DFT results

RPBE at r2SCAN's lattice gives B on Ge's site next to interstitial O in zinc-blende SiGe in F-43m (an ordered alloy, charge -1, Cs symmetry, local vibrational mode: the 2nd highest of 11) a harmonic wavenumber (64-site cell, one k-point) of 742 cm-1. r2SCAN+rVV10 gives the band of the O-H stretch of weakly hydrogen-bonded OH bonded to Si (the lower in wavenumber of 2 such; 3 modes per cell) at the reacting site before the step O-H* + Si(nPr)(OMe)3 → O-Si(OMe)3* + C3H8 on alpha-cristobalite SiO2 (101) surface carrying 4.9 × 10¹⁴ single silanols/cm² (in-plane cell area of 1.6 nm²) (remark: such values missed their lab check in r2SCAN+rVV10) a harmonic wavenumber (intensity-weighted mean) of 3696 cm-1 and a harmonic wavenumber with D in place of H of 2692 cm-1.